DFT results

rVV10 run on PtS₂Cl₂ [C2/m, monoclinic], uniaxially strained by +0.8% along [010] finished: volume = 21 Å³/atom
r2SCAN run on Ti3InN [Pm-3m] finished: volume = 15 Å³/atom
r²SCAN+D3(BJ) run on Li₂BeSiSe₄ [I4̄, tetragonal] (remark: doubtful: it includes the strain energy of another functional's geometry) finished: formation energy = -1.0 eV/atom
r2SCAN run on antiperovskite Sr₃NSb, -3% biaxial strain parallel to (001), zero out-of-plane strain finished: energy relative to the unstrained cell = 22.89 meV/atom, mean in-plane stress, positive in tension = -4.638 GPa
r2SCAN run on HgN₂ [C2/m, monoclinic] finished: hole mass (harmonic mean over directions) = 0.537 m_e
PBEsol run on PdPtSb₂ [P3̄m1, trigonal] finished: phonon-limited resistivity at 300 K = 17 μΩ cm
SOGGA run on NiAlO₃ [R3̄, rhombohedral] finished: net magnetic moment = 0.2 μB/atom
AM05 run on Sc₂MnAuC [P4/mmm, tetragonal] (remark: not the ground state) finished: net magnetic moment = 0.5 μB/atom
B3LYP+SOC run on MgB₂Se₂S₂ [Cm, monoclinic] finished: calculated band gap = 3.1 eV
r2SCAN run on Ta2W2Mo [I4mm] finished: volume = 17 Å³/atom
vdW-DF-C09 run on Zr₃S₂Se₄ [R3, rhombohedral] (remark: doubtful: it includes the strain energy of another functional's geometry) finished: formation energy = -1.6 eV/atom
PBEsol run on SnC [P42/mnm] (remark: doubtful) finished: mean electronic relative permittivity = 9.536, long-wavelength refractive index (mean over directions) = 3.088
PBEsol run on Cu₇Ge [Fm3̄m, cubic] finished: formation energy = 0.0 eV/atom
PBEsol run on nickel orthosilicate (Ni₂SiO₄) [Fd3̄m, cubic], biaxially strained by +1.6% in the (110) plane finished: lowest optical phonon at the zone centre (negative if imaginary) = 153.0 cm⁻¹
r2SCAN run on Hf₃TiC₂Si₂ [P3m1, trigonal] finished: phonon-limited resistivity at 300 K = 29 μΩ cm
PBEsol run on ScAgTe₂ [P4̄2₁m, tetragonal] finished: volume = 25 Å³/atom